Relaxed structures from a DFT study of the etch step (*Ge)2(*GeH)Ge(SH) + HF(g) → (*Ge)2GeF(SH) + *GeH2 (HF breaking the Ge-Ge dimer bond) on Ge(100)-(2×1), with one SH and one H on each dimer, and every SH on the same side of the row

They can include metastable forms and reference structures, such as a clean host or a free molecule. Learned potentials proposed many of the starting structures, and made any amorphous part.

A slab (FGe56H25S4), relaxed in r2SCAN+rVV10 with the first 32 atoms held:
86
Lattice="11.3135 0 0 0 11.3135 0 0 0 27.5" pbc="T T F"
H 3.677 0.849 6.008
H 9.332 0.846 6.002
H 4.809 1.98 6.006
H 10.468 1.982 6.001
H 0.847 3.673 6.001
H 6.505 3.678 6.008
H 1.982 4.81 6.002
H 7.637 4.81 6.006
H 3.674 6.501 6
H 9.333 6.506 6.008
H 4.812 7.637 6.001
H 10.465 7.64 6.005
H 0.85 9.334 6.009
H 6.503 9.33 6.001
H 1.98 10.467 6.006
H 7.641 10.466 6
Ge 2.828 0 6.938
Ge 8.485 0 6.938
Ge 0 2.828 6.938
Ge 5.657 2.828 6.938
Ge 2.828 5.657 6.938
Ge 8.485 5.657 6.938
Ge 0 8.485 6.938
Ge 5.657 8.485 6.938
Ge 1.414 1.414 8.353
Ge 7.071 1.414 8.353
Ge 4.243 4.243 8.353
Ge 9.899 4.243 8.353
Ge 1.414 7.071 8.353
Ge 7.071 7.071 8.353
Ge 4.243 9.899 8.353
Ge 9.899 9.899 8.353
Ge 11.292 0.023 9.761
Ge 8.506 2.81 9.758
Ge 2.804 2.851 9.76
Ge 0.018 5.637 9.757
Ge 5.637 5.679 9.762
Ge 2.851 8.464 9.756
Ge 8.464 8.505 9.762
Ge 5.679 11.29 9.755
Ge 4.244 1.412 11.08
Ge 7.078 4.248 11.093
Ge 9.9 7.07 11.093
Ge 1.418 9.898 11.084
Ge 9.896 1.418 11.252
Ge 1.407 4.246 11.252
Ge 4.242 7.073 11.254
Ge 7.066 9.896 11.252
Ge 5.667 2.818 12.442
Ge 2.842 11.305 12.447
Ge 8.497 5.653 12.471
Ge 0.012 8.479 12.45
Ge 8.476 0.003 12.703
Ge 11.302 2.839 12.714
Ge 2.814 5.669 12.707
Ge 5.651 8.488 12.72
Ge 1.489 1.335 13.973
Ge 6.992 1.49 14.011
Ge 4.306 4.159 13.969
Ge 9.825 4.323 14.043
Ge 7.156 7.006 14.014
Ge 1.332 7.152 14.027
Ge 9.972 9.822 13.977
Ge 4.16 9.976 14.024
Ge 3.358 2.293 15.236
Ge 6.19 5.101 15.215
Ge 0.521 10.796 15.241
Ge 5.136 0.521 15.278
Ge 7.969 3.328 15.288
Ge 10.804 6.176 15.308
Ge 9.046 7.962 15.273
Ge 2.295 9.016 15.286
H 5.492 0.175 16.731
H 8.291 2.95 16.736
H 2.655 8.66 16.736
H 11.181 5.835 16.753
S 11.284 0.293 17.256
S 2.812 3.08 17.269
S 5.599 5.804 17.299
S 8.577 8.763 17.316
H 2.349 1.906 17.741
H 5.07 4.622 17.677
H 10.642 10.486 17.65
H 7.575 5.515 17.837
F 8.529 5.473 17.899
H 8.659 7.556 17.91

A slab (FGe56H25S4), relaxed in r2SCAN+rVV10 with the first 32 atoms held:
86
Lattice="11.3135 0 0 0 11.3135 0 0 0 27.5" pbc="T T F"
H 3.677 0.849 6.008
H 9.332 0.846 6.002
H 4.809 1.98 6.006
H 10.468 1.982 6.001
H 0.847 3.673 6.001
H 6.505 3.678 6.008
H 1.982 4.81 6.002
H 7.637 4.81 6.006
H 3.674 6.501 6
H 9.333 6.506 6.008
H 4.812 7.637 6.001
H 10.465 7.64 6.005
H 0.85 9.334 6.009
H 6.503 9.33 6.001
H 1.98 10.467 6.006
H 7.641 10.466 6
Ge 2.828 0 6.938
Ge 8.485 0 6.938
Ge 0 2.828 6.938
Ge 5.657 2.828 6.938
Ge 2.828 5.657 6.938
Ge 8.485 5.657 6.938
Ge 0 8.485 6.938
Ge 5.657 8.485 6.938
Ge 1.414 1.414 8.353
Ge 7.071 1.414 8.353
Ge 4.243 4.243 8.353
Ge 9.899 4.243 8.353
Ge 1.414 7.071 8.353
Ge 7.071 7.071 8.353
Ge 4.243 9.899 8.353
Ge 9.899 9.899 8.353
Ge 11.292 0.024 9.761
Ge 8.506 2.809 9.758
Ge 2.804 2.851 9.76
Ge 0.019 5.636 9.757
Ge 5.637 5.678 9.763
Ge 2.852 8.464 9.757
Ge 8.464 8.504 9.761
Ge 5.678 11.291 9.756
Ge 4.243 1.413 11.082
Ge 7.078 4.247 11.093
Ge 9.9 7.068 11.09
Ge 1.419 9.9 11.083
Ge 9.897 1.42 11.254
Ge 1.407 4.244 11.253
Ge 4.242 7.071 11.254
Ge 7.067 9.896 11.251
Ge 5.665 2.82 12.445
Ge 0.013 8.478 12.445
Ge 2.839 11.306 12.449
Ge 8.499 5.651 12.47
Ge 8.476 0.004 12.703
Ge 11.301 2.842 12.72
Ge 2.813 5.669 12.708
Ge 5.653 8.486 12.718
Ge 1.488 1.336 13.98
Ge 6.994 1.494 14.01
Ge 4.306 4.162 13.974
Ge 7.16 7.002 14.01
Ge 1.327 7.15 14.024
Ge 9.975 9.82 13.974
Ge 4.161 9.974 14.021
Ge 9.825 4.328 14.051
Ge 3.358 2.296 15.242
Ge 6.188 5.107 15.222
Ge 0.526 10.788 15.241
Ge 5.136 0.522 15.272
Ge 7.966 3.333 15.292
Ge 10.801 6.183 15.318
Ge 9.04 7.964 15.274
Ge 2.3 9.008 15.281
H 5.495 0.171 16.725
H 8.284 2.942 16.738
H 2.657 8.655 16.732
H 11.21 5.839 16.751
H 8.209 9.901 16.948
S 11.288 0.249 17.273
S 2.823 3.071 17.281
S 5.623 5.834 17.3
S 8.53 8.659 17.357
F 8.628 5.59 17.594
H 2.337 1.899 17.736
H 5.152 4.64 17.716
H 7.683 5.672 17.691
H 10.736 10.401 17.683

A slab (FGe56H25S4), relaxed in r2SCAN+rVV10 with the first 32 atoms held:
86
Lattice="11.3135 0 0 0 11.3135 0 0 0 27.5" pbc="T T F"
H 3.677 0.849 6.008
H 9.332 0.846 6.002
H 4.809 1.98 6.006
H 10.468 1.982 6.001
H 0.847 3.673 6.001
H 6.505 3.678 6.008
H 1.982 4.81 6.002
H 7.637 4.81 6.006
H 3.674 6.501 6
H 9.333 6.506 6.008
H 4.812 7.637 6.001
H 10.465 7.64 6.005
H 0.85 9.334 6.009
H 6.503 9.33 6.001
H 1.98 10.467 6.006
H 7.641 10.466 6
Ge 2.828 0 6.938
Ge 8.485 0 6.938
Ge 0 2.828 6.938
Ge 5.657 2.828 6.938
Ge 2.828 5.657 6.938
Ge 8.485 5.657 6.938
Ge 0 8.485 6.938
Ge 5.657 8.485 6.938
Ge 1.414 1.414 8.353
Ge 7.071 1.414 8.353
Ge 4.243 4.243 8.353
Ge 9.899 4.243 8.353
Ge 1.414 7.071 8.353
Ge 7.071 7.071 8.353
Ge 4.243 9.899 8.353
Ge 9.899 9.899 8.353
Ge 11.292 0.023 9.762
Ge 8.507 2.807 9.758
Ge 2.805 2.85 9.761
Ge 0.02 5.635 9.757
Ge 5.636 5.678 9.762
Ge 2.849 8.466 9.757
Ge 8.463 8.506 9.761
Ge 5.678 11.291 9.756
Ge 4.24 1.409 11.084
Ge 7.077 4.243 11.089
Ge 9.9 7.069 11.088
Ge 1.417 9.901 11.087
Ge 9.898 1.418 11.256
Ge 1.409 4.244 11.254
Ge 4.242 7.075 11.252
Ge 7.067 9.899 11.252
Ge 5.663 2.818 12.443
Ge 0.008 8.48 12.448
Ge 8.493 5.652 12.461
Ge 2.837 11.305 12.457
Ge 8.48 0.001 12.708
Ge 11.308 2.833 12.72
Ge 2.82 5.667 12.705
Ge 5.651 8.491 12.717
Ge 1.492 1.334 13.995
Ge 6.974 1.473 14.012
Ge 4.309 4.158 13.973
Ge 9.834 4.334 14.035
Ge 7.151 7 14
Ge 1.333 7.152 14.015
Ge 9.974 9.819 13.986
Ge 4.163 9.978 14.028
Ge 7.948 3.346 15.245
Ge 6.174 5.12 15.241
Ge 5.119 0.527 15.295
Ge 3.347 2.309 15.261
Ge 10.806 6.19 15.304
Ge 9.022 7.959 15.266
Ge 2.295 9.012 15.28
Ge 0.516 10.791 15.259
H 5.499 0.169 16.738
H 8.289 2.951 16.709
H 11.215 5.834 16.736
H 2.658 8.64 16.727
H 4.447 6.19 17.025
S 11.256 0.217 17.29
S 2.636 2.922 17.291
S 8.451 8.758 17.279
S 5.603 5.596 17.374
H 3.736 3.665 17.544
H 10.551 10.424 17.608
H 8.688 4.383 17.656
H 8.097 7.559 17.78
F 8.79 5.286 17.863

A slab (FGe56H25S4), relaxed in r2SCAN+rVV10 with the first 32 atoms held:
86
Lattice="11.3135 0 0 0 11.3135 0 0 0 27.5" pbc="T T F"
H 3.677 0.849 6.008
H 9.332 0.846 6.002
H 4.809 1.98 6.006
H 10.468 1.982 6.001
H 0.847 3.673 6.001
H 6.505 3.678 6.008
H 1.982 4.81 6.002
H 7.637 4.81 6.006
H 3.674 6.501 6
H 9.333 6.506 6.008
H 4.812 7.637 6.001
H 10.465 7.64 6.005
H 0.85 9.334 6.009
H 6.503 9.33 6.001
H 1.98 10.467 6.006
H 7.641 10.466 6
Ge 2.828 0 6.938
Ge 8.485 0 6.938
Ge 0 2.828 6.938
Ge 5.657 2.828 6.938
Ge 2.828 5.657 6.938
Ge 8.485 5.657 6.938
Ge 0 8.485 6.938
Ge 5.657 8.485 6.938
Ge 1.414 1.414 8.353
Ge 7.071 1.414 8.353
Ge 4.243 4.243 8.353
Ge 9.899 4.243 8.353
Ge 1.414 7.071 8.353
Ge 7.071 7.071 8.353
Ge 4.243 9.899 8.353
Ge 9.899 9.899 8.353
Ge 11.292 0.023 9.761
Ge 8.506 2.808 9.757
Ge 2.804 2.852 9.761
Ge 0.021 5.635 9.756
Ge 5.637 5.678 9.762
Ge 2.85 8.464 9.757
Ge 8.463 8.505 9.761
Ge 5.677 11.292 9.755
Ge 4.244 1.415 11.083
Ge 7.076 4.245 11.09
Ge 9.903 7.07 11.088
Ge 1.418 9.9 11.085
Ge 9.897 1.418 11.252
Ge 1.409 4.245 11.254
Ge 4.24 7.07 11.253
Ge 7.066 9.899 11.25
Ge 5.665 2.822 12.448
Ge 0.011 8.478 12.45
Ge 2.841 11.307 12.449
Ge 8.503 5.647 12.461
Ge 8.475 0.006 12.704
Ge 11.304 2.837 12.714
Ge 2.818 5.665 12.712
Ge 5.648 8.491 12.712
Ge 1.492 1.339 13.979
Ge 6.99 1.491 14.013
Ge 4.311 4.16 13.985
Ge 9.823 4.319 14.042
Ge 7.162 7.006 13.99
Ge 1.332 7.151 14.024
Ge 9.971 9.823 13.977
Ge 4.161 9.978 14.024
Ge 6.199 5.118 15.218
Ge 0.52 10.797 15.24
Ge 5.133 0.524 15.279
Ge 3.356 2.298 15.254
Ge 7.963 3.332 15.29
Ge 10.806 6.171 15.306
Ge 9.043 7.955 15.262
Ge 2.295 9.015 15.283
H 5.496 0.168 16.729
H 8.287 2.959 16.739
H 2.655 8.659 16.734
H 11.183 5.832 16.75
H 5.975 7.036 17.155
S 11.264 0.286 17.253
S 2.829 3.063 17.291
S 5.619 5.748 17.339
S 8.536 8.714 17.32
H 10.628 10.475 17.646
H 2.246 1.916 17.695
H 7.611 5.437 17.865
F 8.565 5.426 17.923
H 8.701 7.506 17.897
